Simulation summary

With MACE-MPA-0 (machine-learned potential), we obtain for Zr2NdLaO7 [Imma] a volume of 14.5 A^3/atom. With PET-MAD-S 1.6 (machine-learned potential), we obtain for MoVGe4 [P21/m] a volume of 15.3 A^3/atom. Calculations on Tl2Cs2Cl3F3 [R3m] with GGA-PBE yield a volume of 29.1 A^3/atom. With DFT-LDA, we obtain for Zn5Hg3S8 [Pm] a volume of 20.8 A^3/atom.